Calculated properties

Q: What does LDA give for C<sub>3</sub>H<sub>5</sub>N<sub>9</sub> (No. 2) (1.5 GPa) (remark: doubtful)?
A: The hole mass (harmonic mean over directions) is 4.828 m_e.